| formula | space group | case | method | net spin moment of the cell [μB] | largest spin moment on one atom [μB] |
|---|---|---|---|---|---|
| EuLaI4 | C2/c, no. 15 | S dopant on an I site (site 2 of 2), sublattice concentration 1/16 | HSE06 | 27.67 | 6.987 |
| Ga2S2Te | I41md | As substituting for Te, 1 in 6 | r2SCAN | 1 | 0.452 |